Crystal, Space group, System, Functional, Remark, Result
N at the coincidence boundary between Cu (111) and Mo (110), -, "1.11 nm² of interface per solute atom, supercell with 10:8 surface cells, rotation angle 5.3°, in-plane strains in Mo of 0.3% and -1.7%", RPBE, "not checked against measurements; an idealized interface, with no sites tried inside the Mo", segregation energy from an interstitial site in bulk Cu (negative if bound) (most stable site) -2.58 eV
wurtzite AlN, P63mc, "Be on Al's site next to Y on Al's site, charge 0, spin 1/2, about C1 symmetry, nucleus: Al with 4 N at 1.85 to 1.92 Å, 1.92 Å from the atom with the most spin", PBEsol on HSE06 geometries, the isotropic part lacks core polarization, isotropic ²⁷Al hyperfine coupling a -16.9 MHz; axial ²⁷Al hyperfine coupling b (A∥ = a + 2b) 0.46 MHz
VN, P-6m2, vanadium-site Cr, RPBE on r²SCAN geometries, not checked against measurements, solution energy (against bulk Cr and bulk V) 1.03 eV
thermal CoSi2 ALD with the precursor [Co(tmeda)Cl2] pulsed before the co-reactant SiH2I2 on the mixed Co–Si termination of CoSi2(110), -, "doses: 10 Pa for 2 s then 100 Pa for 10 s, with 5 s purges, tmeda: tetramethylethylenediamine", a mean-field microkinetic model on optB88-vdW//rev-vdW-DF2 (worse than guessing on published processes), "this model missed its lab check; growth from the precursor alone may be false; the model has no sink for the precursor's carbon, so any that stays limits growth; some by-products' volatility is assumed; self-limited growth; the amount may depend on the film's assumed reach; the cycles swing, perhaps falsely, and their mean is taken", net Co growth per cycle (300 °C) 8.5 atoms/nm²; net Si growth per cycle (300 °C) 16 atoms/nm²
a-InZnO (In:Zn = 1:3), -, "O atom (bonded to 2 In and 2 Zn; 3.59 Å from the defect) at an O vacancy (charge +2; the missing O was bonded to 1 In and 4 Zn; nearest metals Zn at 2.0 Å, Zn at 2.1 Å, Zn at 2.3 Å, In at 2.4 Å and Zn at 3.0 Å)", LAK on r²SCAN geometries, "such values missed their lab check; a learned potential made the glass; includes a lasting rearrangement of the glass; the sign means little, as η is near 1", quadrupole coupling C_Q of ¹⁷O -1.00 MHz
"hydroxylated anatase TiO2(001), with 4.7 terminal OH per nm²", -, "surface Ti atom (bonded to 5 O, and to F of the adsorbate; 1.6 Å below the adsorbate-free surface's top heavy atom; one of 2 alike) beside intact adsorbed ClF3, coverage 0.78 per nm²", HSE06 ΔSCF on r²SCAN+rVV10 geometries, "its lab check passed, but had no case like this; the real surface's full reconstruction is left out; partly dissociated, with a bond stretched by over 18%; its calibration, in a metal, may not carry over; less sure for a transition metal in a compound", "core-level Ti 2p3/2 binding energy (from the vacuum level of the adsorbate-free surface, calibrated to one measured line) 463.94 eV"
cubic AlAs, -, "Al vacancy defect paired with Al-site Ga, most stable configuration on the diffusion path", DFT-r2SCAN, a rival form or path lies close; not checked against measurements, "relaxation volume (charge -3, Fermi level at the valence band top) -8.5 Å³; relaxation volume (charge -3, Fermi level at the conduction band bottom) 1.0 Å³"
gas-phase oxidative-addition pathway from W(CO)5 + HBr to WHBr(CO)5, -, -, ωB97X-D3(BJ), the path may end in a higher isomer of the product, Hirshfeld charge on the W in the product 0.07 e
decomposition of SiF4* to SiF3* + F* over silicon-terminated NbSi2(10-12) with preadsorbed chlorine (5.2 atoms/nm²), -, simulation cell of 1.53 nm² in the surface plane, harmonic transition-state theory on r²SCAN+rVV10//rev-vdW-DF2, the same calculation in rev-vdW-DF2 missed its lab check on clean surfaces' barriers, "log10 of the forward rate constant in s⁻¹ (200 °C) -0.1; log10 of the forward rate constant in s⁻¹ (300 °C) 2.0; log10 of the forward rate constant in s⁻¹ (400 °C) 3.4; log10 of the backward rate constant in s⁻¹ (300 °C, per site at unit coverages) 0.6; log10 of the reaction probability per collision from the gas (300 °C, if the layer doesn't block it) -10.6"
wurtzite GaN, P63mc, "Ga-site Re, charge +2, spin 1, about C3v symmetry, nucleus: N with 1 Re at 1.92 Å and 3 Ga at 2.02 to 2.04 Å, 1.92 Å from the atom with the most spin, mean of 3 alike", DD-PBE0 on HSE06 geometries, -, isotropic ¹⁴N hyperfine coupling a -1.48 MHz; axial ¹⁴N hyperfine coupling b (A∥ = a + 2b) -1.30 MHz; quadrupole coupling eQVzz/h of ¹⁴N 0.31 MHz; net spin on the atom (in its Voronoi cell) 0.087 electrons
the first intermediate in the aqueous cleavage of the Si-N bond of Si(NH2)2-NH in the ring Si(NH2)2NH(SiH2NH)3 (a cluster model of silicon nitride) by water, -, "3 further explicit waters, in pure water, associative path; at this point: adduct", B3LYP-D4/C-PCM, -, Si-N distance (bond to the leaving group) 1.755 Å; Si-O distance (new bond) 1.769 Å; angle between the new bond and the bond to the leaving group 90 degrees
Cu substituting for Si at the coincidence interface of tetragonal WSi2(110) with Si-terminated 3C-SiC(111), -, "interfacial solute density of one atom per 0.71 nm², 4:9 surface cells in coincidence at 0.2°, SiC side strained by -1.7% and -2.5%", DFT-r2SCAN, "not checked against measurements; an idealized interface, with no sites tried inside the SiC", free-surface segregation energy from a substitutional site in bulk WSi2 (negative if bound) (solute on the WSi2 fracture surface) -0.43 eV
F diffusion along the coincidence interface of Ir(111) with Si-terminated 3C-SiC(111), -, "matched at 4:3 surface cells, rotated by 30°, SiC strained by 1.9% and 1.9%", DFT-r2SCAN, this method missed its lab check; an idealized interface, energy of the substitutional F above the most stable state of F there 0.00 eV; energy of the pair of substitutional F and a vacancy on Ir sites above the most stable state of F there 0.07 eV; energy of the interstitial F above the most stable state of F there 1.42 eV
"bond-breaking attack by aqueous H2O2, whose O–O bond stays intact, on the In–O bond of the In-silicate model cluster In(OH)2(H2O)–OSi(OH)3", -, "3 additional explicit water molecules, 1 M etchant, pathway in which the metal first binds the incoming group", r²SCAN-D4/SMD//B3LYP-D4, "this method missed its lab check; a structure keeps a stray imaginary mode; includes the metal's uptake of water; the metal may hold too few waters; forms with a further bridge, which can be much lower, were left out", "Gibbs energy of the fourth transition state relative to the separated reactants (In-O breaks, 25 °C) -10.4 kJ/mol"
tantalum- and lithium-doped TiO2 anatase (3 Ta and 1 Li in place of titanium in 16 formula units), -, "lowest-energy config. found, stress = 0, s.g. Pmm2, ideal-anatase axes a ≤ b", PBEsol on r²SCAN+rVV10 geometries, not checked against measurements, mean Born effective charge of Ti along a 6.57 e; mean Born effective charge of Ti along b 6.20 e; mean Born effective charge of Ti along c 5.50 e; mean Born effective charge of Ta along a 6.68 e; mean Born effective charge of Ta along b 7.96 e; mean Born effective charge of Ta along c 6.61 e
R3m phase of InGaZnO4 with lutetium impurities occupying 6.25% of the indium lattice sites (7.7×10²⁰ per cm³), -, "crystalline, separate Ga and Zn layers, periodic dopants (q = 0), cell fixed to the undoped r2SCAN lattice", DFT-r2SCAN, not checked against measurements, mean linear lattice strain if the cell were freed 0.031 %; lattice strain along c if the cell were freed -0.111 %; lattice strain perpendicular to c if the cell were freed 0.102 %; linear lattice strain per dopant density 0.40 Å³; computed change in the band gap from the dopants' lattice strain alone 0.000 eV